When Nb2PtTe6 [C2/m] is calculated with optB86b-vdW, the average volume per atom is 26.3 Å³ per atom.